Relaxed structures from a DFT study of these cases:
- an O vacancy with added OH near the interface of SiO2 on Si(001) (model 2)
- an O vacancy near the interface of SiO2 on Si(001) (model 2)

They can include metastable forms and reference structures, such as a clean host or a free molecule. Learned potentials proposed many of the starting structures, and made any amorphous part.

A periodic cell (H7O84Si167, charge +1), relaxed in r2SCAN:
258
Lattice="12.1738 0 0 0 12.1738 0 0.0833 -0.0539 29.9199" pbc="T T T"
H 12.123 8.176 0.05
Si 9.065 6.945 0.2
Si 7.028 10.744 0.535
Si 4.107 5.244 0.658
O 7.85 7.932 0.654
Si 0.933 0.406 0.81
O 8.599 5.573 0.925
H 3.525 1.225 1.114
Si 10.06 3.005 1.084
O 3.865 6.795 1.05
Si 11.161 7.751 1.082
O 2.043 11.419 1.135
Si 4.911 1.755 1.21
Si 0.024 4.092 1.209
Si 10.908 11.641 1.251
Si 7.314 8.838 1.931
O 2.984 9.095 1.88
Si 6.146 0.05 2.205
Si 8.731 4.585 2.224
Si 1.131 2.331 2.291
Si 4.735 3.754 2.361
Si 3.539 7.645 2.406
Si 2.511 10.56 2.445
Si 9.919 1.146 2.475
Si 12.052 6.062 2.454
Si 10.991 9.65 2.456
Si 6.736 4.266 3.527
Si 5.586 7.994 3.499
Si 7.928 0.656 3.629
Si 9.03 9.181 3.613
Si 4.352 11.491 3.607
Si 2.956 3 3.671
Si 1.793 6.669 3.695
Si 10.272 5.452 3.813
Si 0.633 10.217 3.819
Si 11.645 1.807 3.868
Si 6.126 6.119 4.889
Si 3.675 1.157 4.968
Si 7.305 2.471 4.984
Si 2.389 4.832 5.043
Si 9.636 7.343 5.036
Si 4.936 9.708 5.008
Si 8.489 10.986 5.01
Si 0.046 12.1 5.121
Si 10.969 3.649 5.151
Si 1.219 8.423 5.159
Si 5.484 1.821 6.344
Si 4.288 5.471 6.301
Si 1.892 0.555 6.41
Si 9.108 3.026 6.42
Si 7.853 6.696 6.397
Si 11.498 7.88 6.424
Si 3.101 9.086 6.395
Si 6.701 10.352 6.397
Si 10.332 11.532 6.395
Si 0.615 4.263 6.478
Si 6.093 0.003 7.733
Si 4.878 3.65 7.71
Si 3.677 7.263 7.737
Si 9.735 1.185 7.755
Si 1.247 2.39 7.764
Si 8.495 4.865 7.758
Si 12.139 6.081 7.809
Si 7.275 8.522 7.761
Si 10.934 9.72 7.773
Si 2.481 10.911 7.766
Si 7.918 0.575 9.106
Si 11.581 1.768 9.111
Si 3.064 3.026 9.11
Si 6.683 4.241 9.121
Si 10.315 5.452 9.146
Si 1.83 6.705 9.112
Si 5.461 7.907 9.127
Si 9.104 9.112 9.117
Si 0.619 10.324 9.104
Si 4.29 11.561 9.115
Si 2.44 4.865 10.447
Si 3.663 1.191 10.488
Si 7.285 2.381 10.462
Si 10.94 3.589 10.457
Si 6.092 6.09 10.474
Si 9.72 7.307 10.48
Si 1.224 8.527 10.496
Si 4.868 9.747 10.487
Si 8.522 10.935 10.486
Si 12.192 12.123 10.503
Si 9.116 2.949 11.81
Si 0.601 4.237 11.777
Si 4.265 5.472 11.816
Si 7.907 6.721 11.846
Si 11.54 7.932 11.838
Si 6.693 10.358 11.841
Si 1.854 0.549 11.871
Si 5.481 1.779 11.862
Si 3.039 9.178 11.861
Si 10.361 11.494 11.864
Si 1.247 2.43 13.13
Si 8.489 4.812 13.086
Si 12.122 6.063 13.109
Si 3.683 7.33 13.139
Si 9.706 1.122 13.208
Si 4.9 3.644 13.17
Si 7.343 8.587 13.217
Si 10.976 9.707 13.314
Si 6.03 12.116 13.262
Si 2.426 10.929 13.352
Si 11.602 1.776 14.44
Si 10.274 5.42 14.444
Si 1.787 6.733 14.371
Si 3.081 3.012 14.496
Si 6.734 4.25 14.528
Si 5.511 7.947 14.512
Si 7.866 0.504 14.597
Si 9.13 9.17 14.699
Si 4.263 11.49 14.749
Si 0.584 10.333 14.766
Si 2.571 4.984 15.663
Si 10.942 3.586 15.756
Si 6.34 6.184 15.81
Si 9.368 7.095 15.834
Si 7.396 2.43 15.852
Si 12.141 0.13 16.02
Si 3.668 1.267 15.974
Si 1.169 8.337 15.99
Si 4.857 9.56 16.113
Si 8.481 10.976 16.163
O 7.862 6.634 16.433
Si 0.675 4.324 16.858
Si 4.224 6.014 17.045
Si 11.428 7.328 17.093
Si 10.094 0.273 17.248
Si 5.572 1.967 17.209
Si 9.343 2.591 17.193
Si 3.226 8.21 17.31
Si 1.806 0.829 17.358
Si 6.741 9.939 17.544
O 12.156 5.774 17.678
O 5.325 3.315 18.09
H 2.184 11.854 18.218
O 6.031 0.832 18.267
Si 1.48 2.908 18.512
O 9.153 3.375 18.648
H 12.082 5.742 18.646
O 11.281 7.829 18.629
Si 4.267 4.372 18.705
O 3.01 8.52 18.91
O 2.887 3.564 19.022
O 10.066 10.103 19.035
Si 6.026 11.583 19.022
Si 7.223 8.387 19.377
Si 10.533 11.622 19.376
O 6.238 7.081 19.482
O 8.791 7.897 19.512
Si 10.239 8.612 19.588
O 4.537 11.339 19.621
O 0.433 3.002 19.752
O 12.099 11.691 19.838
O 4.845 4.91 20.111
Si 8.904 3.174 20.246
O 7.075 11.648 20.259
O 7.927 1.915 20.471
Si 2.949 8.325 20.522
H 6.922 9.187 20.585
O 9.657 12.122 20.645
Si 5.371 6.337 20.66
O 2.356 0.02 20.8
O 1.438 7.908 20.933
Si 8.143 0.408 21.022
O 10.314 2.844 20.96
O 8.242 4.463 20.969
O 4.07 7.25 21.006
O 10.983 8.69 21.005
Si 3.678 11.26 20.986
Si 11.902 2.755 21.189
O 3.25 9.728 21.238
Si 0.781 12.096 21.169
O 0.216 1.323 21.736
Si 12.207 7.918 21.745
O 11.72 6.376 21.783
O 6.317 5.976 21.926
O 4.585 11.718 22.228
O 0.131 3.864 22.269
Si 7.342 4.764 22.305
O 0.654 10.971 22.291
H 7.966 0.314 22.471
O 6.589 3.39 22.734
Si 12.011 5.291 22.944
O 0.138 8.628 23.199
O 8.249 5.209 23.572
Si 12.228 10.211 23.573
O 1.152 5.798 23.706
Si 4.607 0.007 23.775
O 4.963 1.574 23.756
O 10.713 10.743 23.78
O 10.809 5.301 23.998
Si 6.118 2.633 24.094
O 3.144 11.905 24.407
Si 9.426 4.78 24.61
O 5.717 11.4 24.633
O 9.559 3.167 24.714
O 7.34 1.843 24.82
O 8.21 10.637 24.762
O 5.61 6.353 24.947
O 6.324 8.878 24.944
O 0.966 10.505 24.879
O 3.242 5.213 24.989
Si 9.729 11.091 25.022
O 5.505 3.748 25.075
O 9.675 0.533 25.223
Si 1.66 5.404 25.179
Si 6.734 10.386 25.349
Si 8.843 1.909 25.435
Si 4.746 5.096 25.491
Si 2.395 10.98 25.495
O 0.973 3.979 25.586
Si 6.05 7.6 25.877
O 3.314 9.706 25.879
O 9.203 5.451 26.065
O 1.293 6.62 26.188
O 10.313 10.172 26.214
O 2.922 2.478 26.516
Si 1.383 2.912 26.747
O 7.385 7.245 26.715
O 0.458 1.556 26.804
O 4.859 7.905 26.925
O 2.164 11.765 26.885
O 8.777 2.231 27.014
O 6.682 10.529 26.98
O 4.725 5.156 27.107
H 3.622 2.616 27.164
Si 8.277 6.019 27.268
Si 3.734 8.994 27.283
O 12.024 8.499 27.485
Si 1.097 7.428 27.582
Si 11.134 9.871 27.563
Si 0.905 0.234 27.664
O 7.301 4.808 27.747
O 12.012 11.208 27.837
O 2.429 8.294 27.928
O 5.429 2.911 28.069
O 1.151 3.693 28.127
Si 5.767 4.504 28.142
O 5.51 0.29 28.255
O 4.421 10.052 28.313
Si 5.837 10.863 28.353
O 9.281 0.147 28.485
Si 8.877 1.717 28.528
O 9.153 6.581 28.514
O 0.92 6.275 28.724
O 10.009 9.783 28.753
Si 5.865 1.671 29.032
O 1.269 0.747 29.161
O 7.458 1.821 29.289
Si 1.312 4.783 29.286
O 9.881 2.641 29.394
O 5.491 5.12 29.602
Si 9.393 11.089 29.574
O 2.881 4.715 29.747

A periodic cell (H7O84Si167, charge +1), relaxed in r2SCAN:
258
Lattice="12.1738 0 0 0 12.1738 0 0.0833 -0.0539 29.9199" pbc="T T T"
H 12.111 8.199 0.058
Si 9.057 6.974 0.217
Si 7.026 10.77 0.539
Si 4.085 5.26 0.666
O 7.838 7.96 0.659
Si 0.922 0.432 0.815
O 8.583 5.604 0.937
H 3.51 1.249 1.113
Si 10.045 3.032 1.088
O 3.824 6.809 1.053
Si 11.151 7.778 1.093
O 2.029 11.443 1.137
Si 4.896 1.777 1.214
Si 0.007 4.118 1.219
Si 10.899 11.667 1.257
Si 7.298 8.865 1.935
O 2.963 9.117 1.881
Si 6.132 0.073 2.207
Si 8.715 4.61 2.231
Si 1.115 2.356 2.296
Si 4.719 3.775 2.368
Si 3.515 7.666 2.407
Si 2.494 10.583 2.447
Si 9.901 1.172 2.476
Si 12.035 6.088 2.463
Si 10.975 9.678 2.462
Si 6.718 4.293 3.531
Si 5.565 8.017 3.495
Si 7.91 0.684 3.629
Si 9.012 9.21 3.615
Si 4.336 11.515 3.605
Si 2.938 3.024 3.675
Si 1.773 6.696 3.702
Si 10.252 5.479 3.819
Si 0.616 10.245 3.822
Si 11.626 1.834 3.869
Si 6.106 6.147 4.89
Si 3.656 1.181 4.966
Si 7.287 2.498 4.985
Si 2.37 4.857 5.045
Si 9.614 7.372 5.038
Si 4.914 9.73 5.004
Si 8.467 11.016 5.009
Si 0.024 12.127 5.121
Si 10.95 3.675 5.153
Si 1.196 8.451 5.161
Si 5.464 1.848 6.34
Si 4.267 5.499 6.301
Si 1.87 0.584 6.406
Si 9.089 3.056 6.42
Si 7.831 6.728 6.399
Si 11.473 7.912 6.425
Si 3.076 9.115 6.39
Si 6.677 10.379 6.392
Si 10.308 11.564 6.393
Si 0.594 4.291 6.479
Si 6.067 0.028 7.726
Si 4.855 3.675 7.706
Si 3.652 7.295 7.732
Si 9.714 1.215 7.756
Si 1.225 2.417 7.76
Si 8.474 4.895 7.756
Si 12.116 6.112 7.805
Si 7.253 8.558 7.762
Si 10.906 9.755 7.77
Si 2.453 10.94 7.759
Si 7.892 0.6 9.097
Si 11.562 1.799 9.111
Si 3.04 3.052 9.105
Si 6.66 4.267 9.112
Si 10.293 5.485 9.143
Si 1.804 6.741 9.105
Si 5.434 7.944 9.118
Si 9.081 9.153 9.121
Si 0.588 10.364 9.098
Si 4.258 11.593 9.104
Si 7.25 2.399 10.447
Si 2.414 4.897 10.432
Si 12.171 -0.016 10.51
Si 3.628 1.213 10.485
Si 10.92 3.623 10.45
Si 6.063 6.121 10.452
Si 9.698 7.344 10.476
Si 1.191 8.567 10.482
Si 4.837 9.784 10.476
Si 8.506 10.979 10.496
Si 9.086 2.962 11.779
Si 0.583 4.275 11.77
Si 4.24 5.505 11.793
Si 7.875 6.751 11.822
Si 11.515 7.974 11.835
Si 2.999 9.225 11.841
Si 6.66 10.403 11.827
Si 1.827 0.583 11.887
Si 5.445 1.798 11.851
Si 10.346 11.546 11.884
Si 8.438 4.82 13.032
Si 1.226 2.477 13.135
Si 4.851 3.667 13.14
Si 12.1 6.103 13.099
Si 3.631 7.368 13.093
Si 9.7 1.188 13.229
Si 7.301 8.621 13.184
Si 6.005 -0.024 13.269
Si 10.956 9.747 13.322
Si 2.405 10.954 13.367
Si 10.236 5.394 14.372
Si 1.775 6.764 14.366
Si 11.587 1.885 14.478
Si 3.054 3.065 14.501
Si 6.689 4.245 14.479
Si 5.446 7.991 14.455
Si 7.848 0.552 14.594
Si 9.082 9.222 14.671
Si 0.561 10.38 14.798
Si 4.245 11.52 14.772
Si 9.169 7.061 15.609
Si 2.489 5.008 15.687
Si 6.201 6.181 15.701
Si 10.96 3.702 15.841
Si 7.382 2.47 15.858
Si 12.149 0.216 16.021
Si 3.652 1.32 15.969
Si 1.194 8.366 16
Si 4.874 9.573 16.122
Si 8.479 11.025 16.153
O 7.724 6.651 16.302
Si 0.557 4.722 17.029
Si 4.183 6.043 17.001
O 10.173 6.97 17.03
Si 10.103 0.302 17.234
Si 5.558 1.989 17.209
Si 9.339 2.625 17.199
Si 1.763 1.075 17.349
Si 11.942 6.972 17.324
Si 3.239 8.239 17.321
Si 6.787 9.964 17.543
H 9.65 7.169 17.881
O 5.294 3.317 18.11
O 6.035 0.832 18.244
H 2.117 0.029 18.339
Si 1.444 3.178 18.549
O 9.133 3.358 18.673
Si 4.306 4.458 18.69
O 11.733 7.563 18.83
O 10.573 9.986 18.815
O 2.993 8.518 18.927
Si 6 11.593 19.019
O 2.887 3.754 19.062
O 9.143 7.856 19.202
Si 7.545 8.427 19.308
Si 10.647 11.555 19.292
O 6.504 7.19 19.546
Si 10.631 8.545 19.514
O 4.5 11.367 19.593
O 0.526 2.989 19.86
O 12.145 11.841 19.858
O 4.999 5.03 20.03
Si 8.946 3.097 20.268
O 6.985 11.626 20.303
O 8.018 1.799 20.479
Si 3.025 8.34 20.545
H 7.582 9.226 20.547
O 9.605 11.814 20.508
Si 5.541 6.422 20.638
O 2.387 0.072 20.86
O 10.362 2.738 20.945
Si 8.187 0.273 20.993
O 8.297 4.382 21.009
O 4.25 7.351 20.964
O 11.13 8.733 21.016
Si 3.696 11.296 20.995
O 1.573 7.851 21.069
Si 0.813 -0.024 21.218
O 3.273 9.764 21.241
Si 11.936 2.753 21.257
Si 0.134 7.919 21.815
O 0.261 1.346 21.863
O 6.429 5.996 21.924
O 11.724 6.416 21.855
O 4.626 11.738 22.228
O 0.067 3.883 22.339
Si 7.394 4.745 22.323
O 0.66 10.965 22.278
H 8.105 0.174 22.45
O 6.583 3.403 22.74
Si 12.013 5.322 23.002
O 0.188 8.649 23.26
O 8.29 5.181 23.597
Si 0.073 10.24 23.586
O 1.183 5.808 23.727
Si 4.632 0.02 23.779
O 4.98 1.589 23.779
O 10.727 10.76 23.784
Si 6.139 2.645 24.106
O 10.836 5.356 24.086
O 3.168 11.92 24.408
O 5.738 11.411 24.639
Si 9.457 4.785 24.657
O 7.38 1.856 24.799
O 9.614 3.174 24.753
O 8.228 10.65 24.774
O 0.972 10.571 24.892
O 3.269 5.205 25.001
O 5.627 6.365 24.951
O 6.344 8.89 24.955
Si 9.749 11.101 25.032
O 5.545 3.757 25.103
O 9.7 0.541 25.246
Si 1.69 5.41 25.198
Si 8.869 1.918 25.447
Si 6.752 10.399 25.36
Si 4.773 5.104 25.503
Si 2.41 11.014 25.506
O 0.992 3.989 25.598
Si 6.058 7.612 25.885
O 3.311 9.726 25.886
O 9.199 5.449 26.107
O 1.328 6.625 26.21
O 10.333 10.177 26.219
O 2.925 2.494 26.571
O 7.383 7.253 26.736
O 0.462 1.568 26.807
Si 1.381 2.927 26.768
O 4.859 7.922 26.921
O 2.187 11.795 26.899
O 8.758 2.241 27.023
O 6.694 10.547 26.989
O 4.746 5.181 27.118
H 3.623 2.658 27.215
Si 8.277 6.034 27.3
Si 3.738 9.013 27.288
O 12.035 8.509 27.492
Si 1.112 7.442 27.596
Si 11.149 9.882 27.572
Si 0.916 0.251 27.671
O 7.311 4.825 27.798
O 12.031 11.217 27.844
O 2.439 8.314 27.944
O 5.429 2.934 28.087
O 1.112 3.712 28.139
Si 5.771 4.526 28.167
O 5.509 0.309 28.256
O 4.429 10.069 28.316
Si 5.842 10.883 28.357
O 9.285 0.166 28.489
Si 8.87 1.733 28.537
O 9.159 6.612 28.533
O 0.923 6.297 28.743
O 10.019 9.803 28.758
Si 5.86 1.687 29.042
O 1.264 0.774 29.168
O 7.454 1.828 29.305
Si 1.299 4.798 29.298
O 9.87 2.666 29.397
O 5.478 5.146 29.621
Si 9.395 11.107 29.576
O 2.871 4.713 29.745

A periodic cell (H7O84Si167, net moment 1 μB), relaxed in r2SCAN:
258
Lattice="12.1738 0 0 0 12.1738 0 0.0833 -0.0539 29.9199" pbc="T T T"
H 12.108 8.186 0.041
Si 9.061 6.96 0.202
Si 7.029 10.757 0.527
O 7.841 7.946 0.641
Si 4.088 5.246 0.651
Si 0.926 0.421 0.802
O 8.586 5.586 0.914
O 3.823 6.795 1.036
H 3.514 1.237 1.09
Si 10.05 3.021 1.074
Si 11.154 7.765 1.081
O 2.033 11.43 1.12
Si 4.9 1.764 1.201
Si 0.012 4.106 1.208
Si 10.904 11.655 1.242
Si 7.303 8.85 1.922
O 2.966 9.105 1.862
Si 6.135 0.06 2.195
Si 8.719 4.599 2.216
Si 1.121 2.343 2.284
Si 4.723 3.762 2.354
Si 3.518 7.655 2.392
Si 10.978 9.667 2.449
Si 2.498 10.571 2.433
Si 9.906 1.161 2.46
Si 12.04 6.076 2.451
Si 6.723 4.282 3.517
Si 5.569 8.006 3.479
Si 7.915 0.673 3.616
Si 9.015 9.199 3.602
Si 4.338 11.503 3.592
Si 2.943 3.012 3.664
Si 1.779 6.685 3.691
Si 10.255 5.469 3.804
Si 0.621 10.234 3.809
Si 11.629 1.823 3.856
Si 6.109 6.135 4.876
Si 3.66 1.169 4.955
Si 7.291 2.487 4.971
Si 2.374 4.846 5.034
Si 9.619 7.36 5.026
Si 4.917 9.718 4.99
Si 8.471 11.005 4.997
Si 10.952 3.665 5.14
Si 1.2 8.44 5.15
Si 0.028 12.116 5.11
Si 5.468 1.837 6.328
Si 4.271 5.489 6.289
Si 1.874 0.574 6.395
Si 9.092 3.044 6.408
Si 7.835 6.716 6.385
Si 11.478 7.901 6.415
Si 3.081 9.104 6.38
Si 6.68 10.368 6.379
Si 10.312 11.553 6.383
Si 0.597 4.28 6.467
Si 6.07 0.018 7.715
Si 9.717 1.205 7.747
Si 1.228 2.406 7.749
Si 4.858 3.665 7.694
Si 8.477 4.884 7.745
Si 3.656 7.283 7.721
Si 7.257 8.546 7.748
Si 2.455 10.929 7.749
Si 12.119 6.102 7.795
Si 10.91 9.744 7.761
Si 7.894 0.589 9.088
Si 11.564 1.791 9.102
Si 3.043 3.045 9.094
Si 6.661 4.258 9.102
Si 10.296 5.476 9.133
Si 1.809 6.732 9.097
Si 5.438 7.934 9.106
Si 9.084 9.14 9.111
Si 0.589 10.354 9.089
Si 4.261 11.584 9.094
Si 7.251 2.39 10.436
Si 10.921 3.615 10.442
Si 2.418 4.887 10.424
Si 6.067 6.112 10.444
Si 3.628 1.205 10.474
Si 9.701 7.332 10.467
Si 1.192 8.558 10.474
Si 4.841 9.773 10.463
Si 8.51 10.967 10.482
Si 12.172 12.148 10.5
Si 5.444 1.793 11.84
Si 9.087 2.954 11.768
Si 0.582 4.274 11.763
Si 4.243 5.499 11.783
Si 7.88 6.738 11.817
Si 11.517 7.965 11.826
Si 3.003 9.215 11.828
Si 6.664 10.39 11.813
Si 1.827 0.578 11.88
Si 10.347 11.533 11.872
Si 8.447 4.808 13.033
Si 1.22 2.472 13.127
Si 4.848 3.662 13.134
Si 12.094 6.098 13.098
Si 3.634 7.362 13.084
Si 9.699 1.177 13.215
Si 7.309 8.614 13.178
Si 10.96 9.737 13.313
Si 6.005 12.139 13.252
Si 2.407 10.944 13.353
Si 10.242 5.394 14.373
Si 1.772 6.768 14.354
Si 5.447 7.989 14.437
Si 11.573 1.882 14.469
Si 3.047 3.069 14.492
Si 6.684 4.246 14.469
Si 7.846 0.544 14.578
Si 9.094 9.211 14.663
Si 0.566 10.365 14.787
Si 4.252 11.512 14.756
Si 9.161 7.052 15.601
Si 2.473 5.013 15.681
Si 6.188 6.181 15.691
Si 7.373 2.462 15.837
Si 10.946 3.69 15.835
Si 3.649 1.313 15.947
Si 12.145 0.204 15.997
Si 1.2 8.356 15.997
Si 4.89 9.572 16.108
Si 8.489 11.02 16.135
O 7.705 6.658 16.289
Si 0.537 4.735 17.009
Si 4.174 6.046 16.979
O 10.127 6.943 17.036
Si 10.1 0.303 17.213
Si 5.55 1.987 17.188
Si 9.328 2.61 17.171
Si 1.759 1.065 17.322
Si 11.925 6.956 17.266
Si 3.251 8.243 17.286
Si 6.794 9.966 17.521
H 9.61 7.124 17.881
O 5.291 3.314 18.093
O 6.032 0.836 18.23
H 2.113 0.013 18.307
Si 1.437 3.18 18.503
O 9.12 3.343 18.653
Si 4.298 4.457 18.659
O 11.706 7.556 18.784
O 10.557 9.985 18.791
O 3.006 8.527 18.898
O 2.881 3.748 19.032
Si 6.003 11.593 18.994
O 9.12 7.865 19.224
Si 7.527 8.432 19.299
Si 10.645 11.551 19.265
O 6.496 7.182 19.527
Si 10.622 8.538 19.479
O 4.503 11.365 19.575
O 0.528 2.972 19.826
O 12.144 11.823 19.841
O 4.984 5.022 20.012
Si 8.944 3.095 20.246
O 6.982 11.63 20.285
O 8.022 1.798 20.487
Si 3.027 8.339 20.51
H 7.527 9.227 20.543
O 9.609 11.813 20.491
Si 5.531 6.415 20.612
O 2.388 0.072 20.845
O 10.363 2.76 20.931
O 4.245 7.35 20.947
Si 8.189 0.265 20.976
O 8.286 4.379 20.986
O 1.576 7.844 21.038
O 11.138 8.733 20.98
Si 3.694 11.29 20.969
Si 0.811 -0.025 21.194
Si 11.941 2.754 21.221
O 3.266 9.76 21.22
O 0.253 1.345 21.837
O 11.725 6.415 21.833
Si 0.136 7.918 21.776
O 6.415 5.988 21.907
O 4.623 11.728 22.209
O 0.088 3.882 22.308
Si 7.385 4.741 22.298
O 0.664 10.973 22.267
H 8.107 0.152 22.433
O 6.579 3.398 22.727
Si 12.016 5.317 22.972
O 0.191 8.645 23.227
O 8.284 5.175 23.575
Si 0.076 10.232 23.561
O 1.179 5.804 23.713
Si 4.631 0.008 23.756
O 4.979 1.577 23.763
O 10.729 10.748 23.768
Si 6.136 2.636 24.089
O 10.835 5.338 24.055
O 3.169 11.91 24.393
Si 9.454 4.777 24.629
O 5.737 11.398 24.619
O 9.608 3.165 24.733
O 7.374 1.848 24.789
O 8.229 10.637 24.757
O 5.628 6.352 24.939
O 6.343 8.878 24.938
O 0.972 10.555 24.874
O 3.266 5.2 24.988
Si 9.749 11.09 25.013
O 5.535 3.744 25.088
O 9.695 0.531 25.227
Si 1.685 5.403 25.181
Si 6.751 10.388 25.341
Si 8.866 1.909 25.43
Si 4.77 5.093 25.489
Si 2.409 11.001 25.486
O 0.992 3.98 25.582
Si 6.059 7.602 25.87
O 3.314 9.716 25.869
O 9.2 5.444 26.081
O 1.324 6.616 26.196
O 10.331 10.168 26.202
O 2.925 2.488 26.561
O 7.385 7.245 26.721
O 0.464 1.558 26.791
Si 1.38 2.92 26.754
O 4.859 7.912 26.906
O 2.186 11.783 26.88
O 8.765 2.231 27.006
O 6.694 10.535 26.971
O 4.744 5.169 27.104
H 3.625 2.652 27.202
Si 8.281 6.024 27.28
Si 3.74 9.005 27.272
O 12.036 8.501 27.477
Si 1.112 7.434 27.583
Si 11.148 9.874 27.555
Si 0.918 0.241 27.655
O 7.311 4.815 27.773
O 12.031 11.208 27.825
O 2.44 8.307 27.927
O 5.432 2.923 28.072
O 1.105 3.707 28.123
O 5.517 0.3 28.239
Si 5.772 4.515 28.152
O 4.432 10.061 28.298
Si 5.848 10.873 28.343
O 9.285 0.155 28.474
Si 8.876 1.723 28.522
O 9.162 6.599 28.514
O 0.928 6.288 28.729
O 10.019 9.793 28.74
Si 5.865 1.677 29.029
O 1.268 0.761 29.152
O 7.458 1.824 29.287
Si 1.302 4.788 29.286
O 9.878 2.655 29.38
O 5.482 5.137 29.605
Si 9.397 11.097 29.565
O 2.878 4.701 29.72
